First-principles data

Within DFT (r2SCAN), Ag6BaGa8Pd2Sr3 (space group Fmm2) is found to have a mean Sr–neighbor distance (18 nearest neighbors) of 3.529 Å.